Calculated properties

According to DFT (PBE), the (0001) α-gallium oxide surface [R-3c] (9.1 Å thick film) has a mean distance to the nearest neighbour of 1.899 Å, a distance between the film's outermost nuclei of 6.958 Å and a shortest distance between two atoms of 1.798 Å.
At the DFT (PBE) level, the (010) SnBa₂ surface [Pnma] (11.4 Å thick film) shows a mean distance to the nearest neighbour of 3.475 Å, a distance between the film's outermost nuclei of 9.339 Å and a shortest distance between two atoms of 3.418 Å.
According to DFT (r2SCAN), the (010) ordered Mg₀.₄Cd₀.₂Zn₀.₄Te surface [Imm2] (4.4 Å thick film) has a mean distance to the nearest neighbour of 2.653 Å, a distance between the film's outermost nuclei of 3.335 Å and a shortest distance between two atoms of 2.560 Å.
At the DFT (PBEsol) level, the (010) surface of Si2N2O [Cmc21] (5.5 Å film) shows a mean distance to the nearest neighbour of 1.636 Å, a distance between the film's outermost nuclei of 4.239 Å and a shortest distance between two atoms of 1.613 Å.
At the DFT (PBEsol) level, the (11-20) Zn₂SrAsSb surface [P3m1] (8.7 Å thick film) shows a mean distance to the nearest neighbour of 2.634 Å, a distance between the film's outermost nuclei of 7.210 Å and a shortest distance between two atoms of 2.448 Å.
At the DFT (PBE) level, the (10-10) Pd₆Ge₂Si surface [P-62m] (11.6 Å thick film) shows a mean distance to the nearest neighbour of 2.499 Å, a distance between the film's outermost nuclei of 9.908 Å and a shortest distance between two atoms of 2.421 Å.
According to DFT (PBEsol), the (11-20) surface of GaAlN2 [P3m1] (9.4 Å film) has a mean distance to the nearest neighbour of 1.865 Å, a distance between the film's outermost nuclei of 7.980 Å and a shortest distance between two atoms of 1.797 Å.
At the DFT (PBEsol) level, a film, in (11-20) orientation, of ZrB₂ (zirconium diboride) (≈8 Å thick, Zr → Sc substitution at the outermost Zr sites) shows a mean distance to the nearest neighbour of 1.979 Å, a height between the outermost atoms of 6.460 Å and a distance from a replaced site to the nearest atom of the rest of the film of 2.553 Å.
At the DFT (PBE) level, the (0001) surface of CoCu2 [P-3m1] (19.0 Å film) shows a mean distance to the nearest neighbour of 2.520 Å, a distance between the film's outermost nuclei of 16.84 Å and a shortest distance between two atoms of 2.520 Å.
At the DFT (PBEsol) level, the (010) Ta₂W surface [Fmmm] (9.2 Å thick film) shows a mean distance to the nearest neighbour of 2.730 Å, a distance between the film's outermost nuclei of 6.869 Å and a shortest distance between two atoms of 2.701 Å.
At the r2SCAN+D3(BJ) level, a nanosheet of BiSbTe₃ [P2₁/m] (2 ML) shows a mean distance to the nearest neighbour of 3.016 Å, a height between the outermost atoms of 17.92 Å and a mean spacing of the layers of 10.46 Å.
According to DFT (PBE), the (11-20) ordered Cs₀.₅K₀.₅Br surface [R-3m] (5.0 Å thick film) has a mean distance to the nearest neighbour of 3.241 Å, a distance between the film's outermost nuclei of 2.650 Å and a shortest distance between two atoms of 3.161 Å.
At the DFT (PBEsol) level, a nanosheet of Ge₃H (Br substituted for the outermost H atoms) shows a mean distance to the nearest neighbour of 2.387 Å, a height between the outermost atoms of 11.96 Å and a distance from a replaced site to the nearest atom of the rest of the film of 2.319 Å.
According to DFT (PBEsol), the (100) ordered Mg₀.₂Zn₀.₈O surface [I-4] (7.2 Å thick film) has a mean distance to the nearest neighbour of 1.911 Å, a distance between the film's outermost nuclei of 6.536 Å and a shortest distance between two atoms of 1.861 Å.
At the DFT (PBEsol) level, the (001) surface of Mo4GaSe8 [F-43m] (10.1 Å film) shows a mean distance to the nearest neighbour of 2.432 Å, a distance between the film's outermost nuclei of 7.914 Å and a shortest distance between two atoms of 2.389 Å.
According to r2SCAN+rVV10, a nanosheet of PbPTe₃ [R-3] (2 ML) has a mean distance to the nearest neighbour of 2.577 Å, a height between the outermost atoms of 10.91 Å and a mean spacing of the layers of 7.150 Å.